HSE06 on r2SCAN geometries run on amorphous gallium zinc oxide with an atomic Ga:Zn ratio of 1:5, Zn atom (bonded to 4 O; 3.12 Å from the defect) at an O vacancy (charge 0; the missing O was bonded to 2 Ga and 1 Zn; nearest metals Ga at 1.3 Å, Ga at 1.5 Å, Zn at 2.6 Å, Zn at 3.1 Å and Zn at 3.1 Å) (remark: such values missed their lab check; a learned potential made the glass) finished: ⁶⁷Zn NMR quadrupolar coupling parameter C_Q = -20.4 MHz
HSE06 on r2SCAN geometries run on amorphous In-Ga-Zn oxide (In:Ga:Zn = 2:3:1), Zn atom (bonded to 3 O; to 4 O without the defect; 3.52 Å from the defect) at an O vacancy with one H 6.0 Å away (charge -1; as H on metal; the missing O was bonded to 1 In and 2 Ga; the metals nearest to the vacant site are In at 2.0 Å, Zn at 2.3 Å, Ga at 2.5 Å, Ga at 3.0 Å and In at 3.1 Å) (remark: such values missed their lab check; a learned potential made the glass; it may ionize in a larger cell; metals trap two of the electrons, and in HSE06 such forms are almost never as stable as charge +1) finished: ⁶⁷Zn NMR quadrupolar coupling parameter C_Q = 56.2 MHz
LAK on r2SCAN geometries run on amorphous phase of In-Ga-Zn-O with 1:1:2 cation stoichiometry, Zn atom (bonded to 4 O; 3.79 Å from the defect) at an O vacancy holding one H (charge -1; as H on metal; the missing O was bonded to 1 In, 1 Ga and 1 Zn; nearest metals Ga at 1.7 Å, In at 2.2 Å, Zn at 2.4 Å, Zn at 3.1 Å and Zn at 3.2 Å) (remark: such values missed their lab check; a learned potential made the glass; it may ionize in a larger cell; metals trap two of the electrons, and in HSE06 such forms are almost never as stable as charge +1) finished: ⁶⁷Zn NMR quadrupolar coupling parameter C_Q = -9.7 MHz
LAK on r2SCAN geometries run on amorphous gallium zinc oxide with an atomic Ga:Zn ratio of 2:1, Zn atom (bonded to 4 O; 3.48 Å from the defect) at an O vacancy holding one H (charge +1; as H on metal; the missing O was bonded to 2 Ga and 2 Zn; nearest metals Ga at 2.2 Å, Zn at 2.4 Å, Ga at 2.4 Å, Zn at 2.6 Å and Ga at 3.5 Å) (remark: such values missed their lab check; a learned potential made the glass) finished: ⁶⁷Zn NMR quadrupolar coupling parameter C_Q = 29.9 MHz
DFT (r2SCAN) run on amorphous indium zinc oxide with an atomic In:Zn ratio of 1:2, Zn atom (bonded to 4 O at 1.94 to 2.01 Å), melt-quench model no. 6, without defects (remark: such values missed their lab check; a learned potential made the glass; the sign means little, as η is near 1) finished: ⁶⁷Zn NMR quadrupolar coupling parameter C_Q = -10.9 MHz, EFG tensor asymmetry = 0.91
DFT (r2SCAN) run on amorphous phase of In-Ga-Zn-O with 1:3:6 cation stoichiometry, Zn atom (neighbours O at 1.98, 2.02 and 2.04 Å; H at 1.67 Å; nearest metal Zn at 2.86 Å; 1.67 Å from the defect) at an O vacancy holding one H (charge -1; as H on metal; the missing O was bonded to 1 Ga and 3 Zn; nearest metals Zn at 1.5 Å, Ga at 1.7 Å, Zn at 2.0 Å, Zn at 2.3 Å and Ga at 3.4 Å) (remark: such values missed their lab check; a learned potential made the glass; metals trap two of the electrons, and in HSE06 such forms are almost never as stable as charge +1) finished: ⁶⁷Zn NMR quadrupolar coupling parameter C_Q = 25.3 MHz, EFG tensor asymmetry = 0.35
HSE06 on r2SCAN geometries run on amorphous gallium zinc oxide with an atomic Ga:Zn ratio of 1:1, Zn atom (bonded to 4 O at 1.90 to 2.09 Å), melt-quench model no. 6, without defects (remark: such values missed their lab check; a learned potential made the glass) finished: ⁶⁷Zn NMR quadrupolar coupling parameter C_Q = 19.6 MHz
HSE06 on r2SCAN geometries run on amorphous indium zinc oxide with an atomic In:Zn ratio of 1:5, Zn atom (neighbours O at 1.83, 1.89 and 1.94 Å; nearest metal Zn at 2.65 Å; 2.32 Å from the defect) at an O vacancy (charge +2; the missing O was bonded to 2 In and 2 Zn; nearest metals Zn at 2.3 Å, Zn at 2.4 Å, In at 2.4 Å, In at 2.7 Å and Zn at 2.9 Å) (remark: such values missed their lab check; a learned potential made the glass) finished: ⁶⁷Zn NMR quadrupolar coupling parameter C_Q = 55.1 MHz, EFG tensor asymmetry = 0.52
DFT (r2SCAN) run on amorphous gallium zinc oxide with an atomic Ga:Zn ratio of 1:2, Zn atom (bonded to 4 O; 2.87 Å from the defect) at interstitial H (charge +1; as a hydroxyl; nearest metals Zn at 2.4 Å, Zn at 2.4 Å, Zn at 2.4 Å, Ga at 2.6 Å and Zn at 2.8 Å) (remark: such values missed their lab check; a learned potential made the glass; includes a lasting rearrangement of the glass) finished: ⁶⁷Zn NMR quadrupolar coupling parameter C_Q = 26.9 MHz, EFG tensor asymmetry = 0.15
LAK on r2SCAN geometries run on amorphous phase of In-Ga-Zn-O with 5:1:6 cation stoichiometry, Zn atom (bonded to 5 O; 2.78 Å from the defect) at an O vacancy holding one H (charge -1; as H on metal; the missing O was bonded to 1 In and 2 Zn; nearest metals Zn at 1.9 Å, Zn at 2.0 Å, In at 2.4 Å, In at 2.7 Å and Zn at 2.8 Å) (remark: such values missed their lab check; a learned potential made the glass; metals trap two of the electrons, and in HSE06 such forms are almost never as stable as charge +1) finished: ⁶⁷Zn NMR quadrupolar coupling parameter C_Q = -23.3 MHz
LAK on r2SCAN geometries run on low-density a-InGaZnO4 (ρ = 5.24 g/cm³), Zn atom (bonded to 4 O; 3.77 Å from the defect) at interstitial H (charge +1; as a hydroxyl; nearest metals Zn at 2.5 Å, In at 2.7 Å, Zn at 3.0 Å, Zn at 3.1 Å and Ga at 3.4 Å) (remark: such values missed their lab check; a learned potential made the glass; includes a lasting rearrangement of the glass) finished: ⁶⁷Zn NMR quadrupolar coupling parameter C_Q = -18.2 MHz
HSE06 on r2SCAN geometries run on amorphous In-Ga-Zn oxide (In:Ga:Zn = 2:1:3), Zn atom (bonded to 4 O; 2.49 Å from the defect) at interstitial H (charge -1; as a hydroxyl; nearest metals Zn at 2.5 Å, In at 2.5 Å, Zn at 2.5 Å, Zn at 2.6 Å and In at 2.7 Å) (remark: such values missed their lab check; a learned potential made the glass; it may ionize in a larger cell; metals trap two of the electrons, and in HSE06 such forms are almost never as stable as charge +1) finished: ⁶⁷Zn NMR quadrupolar coupling parameter C_Q = 23.6 MHz